DFT results

With r²SCAN, we obtain for an In atom (bonded to 4 O; to 5 O without the defect; 2.79 Å from the defect) at an O vacancy holding two H (charge 0; as two H on metals; the missing O was bonded to 3 In and 1 Ga; nearest metals Ga at 1.9 Å, In at 2.3 Å, In at 2.4 Å, In at 2.8 Å and In at 3.6 Å) in amorphous InGaZnO4 of low density (5.53 g/cm³) (remark: not checked against measurements; a learned potential made the glass; includes a lasting rearrangement of the glass; with the core hole its sign may differ) an initial-state In 1s core-level shift (CLS) from the mean In binding energy in the defect-free film of 0.22 eV and a ΔEB(In 1s, initial state) with respect to the same site in the defect-free cell of 0.10 eV.